First-principles data

Compound & Space group & Functional & Result & measured \\
\hline
Sb2Se3 & P31m & optB86b-vdW & formation energy -0.14 eV/atom & Sb2Se3 (Pnma): formation enthalpy -30.5 kcal/mol (298 K, high-temperature calorimetry) \\
copper manganese oxide CuMnO3 & No. 44 & r²SCAN+U & largest atomic moment 2.56 μB; magnetisation 0.50 T; lead of parallel spins over the best other order -60.7 meV per magnetic atom & - \\
Ag3PtSbTe4 & P21/c & PET-MAD, harmonic, on a structure that the potential relaxed and DFT didn't & lowest optical phonon at Γ (negative if imaginary) by a learned potential 9 cm⁻¹; highest phonon at Γ without the LO shift by a learned potential 177 cm⁻¹; lowest phonon among the waves that double the cell (negative if imaginary) by a learned potential -5 cm⁻¹; top of the phonon spectrum by a learned potential 177 cm⁻¹ & - \\
MgGeO3 & No. 20 & DD-RSH-CAM with spin-orbit coupling & calculated excess of the least direct gap over the band gap by DD-RSH-CAM 0.03 eV & - \\